Calculated properties

According to HSE06 on r2SCAN geometries, an O atom (bonded to 2 In, 1 Ga and 1 Zn; 3.33 Å from the defect) at interstitial H (charge -1; as H on metal; nearest metals Zn at 1.6 Å, Zn at 1.8 Å, In at 2.7 Å, In at 2.7 Å and Zn at 3.2 Å) in am-InGaZnO4 (remark: such values missed their lab check; a learned potential made the glass; usually not the lowest form at this charge; includes a lasting rearrangement of the glass) has a nuclear quadrupole coupling constant C_Q of ¹⁷O of 2.09 MHz.

According to r2SCAN with semicore states, an O atom (bonded to 2 In and 2 Zn at 1.98 to 2.49 Å) in amorphous In-Zn mixed oxide with a molar In-to-Zn ratio of 1:2 (quenched sample no. 2, free of defects) (remark: such values missed their lab check; a learned potential made the glass) has a nuclear quadrupole coupling constant C_Q of ¹⁷O of -2.47 MHz.

According to LAK on r2SCAN geometries, an O atom (bonded to 3 Ga; 2.87 Å from the defect) at interstitial H (charge +1; as a hydroxyl; nearest metals Ga at 2.3 Å, Ga at 2.6 Å, Ga at 2.6 Å, Ga at 2.7 Å and Ga at 2.9 Å) in amorphous In-Ga mixed oxide with a molar In-to-Ga ratio of 1:5 (remark: such values missed their lab check; a learned potential made the glass) has a nuclear quadrupole coupling constant C_Q of ¹⁷O of 3.24 MHz.

At the LAK on r2SCAN geometries level, an O atom (bonded to 4 Zn; 3.94 Å from the defect) at an O vacancy (charge 0; the missing O was bonded to 4 Zn; nearest metals Zn at 1.5 Å, Zn at 1.7 Å, Zn at 2.0 Å, Zn at 2.1 Å and Zn at 2.8 Å) in amorphous Ga-Zn mixed oxide with a molar Ga-to-Zn ratio of 1:5 (remark: such values missed their lab check; a learned potential made the glass) shows a nuclear quadrupole coupling constant C_Q of ¹⁷O of -1.76 MHz.

According to LAK on r2SCAN geometries, an O atom (bonded to 2 In and 2 Zn at 1.92 to 2.20 Å) in amorphous mixed oxide of indium, gallium and zinc in the atomic proportions 2:1:2 (quenched sample no. 1, free of defects) (remark: such values missed their lab check; a learned potential made the glass) has a nuclear quadrupole coupling constant C_Q of ¹⁷O of 3.26 MHz.

At the r2SCAN level, an O atom (bonded to 3 Ga at 1.81 to 2.05 Å) in am-Ga2O3 (quenched sample no. 1, free of defects) (remark: such values missed their lab check; a learned potential made the glass) shows a nuclear quadrupole coupling constant C_Q of ¹⁷O of 5.25 MHz and a quadrupolar asymmetry parameter η_Q of 0.44.

According to LAK on r2SCAN geometries, an O atom (bonded to 1 In and 3 Zn; 3.06 Å from the defect) at an O vacancy (charge 0; the missing O was bonded to 3 In and 1 Zn; nearest metals In at 2.0 Å, In at 2.0 Å, In at 2.7 Å, Zn at 2.7 Å and Zn at 2.9 Å) in amorphous In-Zn mixed oxide with a molar In-to-Zn ratio of 1:3 (remark: such values missed their lab check; a learned potential made the glass; it may ionize in a larger cell; the sign means little, as η is near 1) has a nuclear quadrupole coupling constant C_Q of ¹⁷O of -3.05 MHz.

At the r2SCAN level, an O atom (bonded to 2 In and 1 Zn at 1.89 to 2.06 Å) in amorphous mixed oxide of indium, gallium and zinc in the atomic proportions 2:2:1 (quenched sample no. 6, free of defects) (remark: such values missed their lab check; a learned potential made the glass) shows a nuclear quadrupole coupling constant C_Q of ¹⁷O of 5.45 MHz and a quadrupolar asymmetry parameter η_Q of 0.59.